Task: estimate the r2SCAN result for a Zn substitutional on Si in beta-Si3N4 (charge state 0, 2 unpaired spins).
Answer: distance of the zinc atom from its nominal lattice position 0.06 Å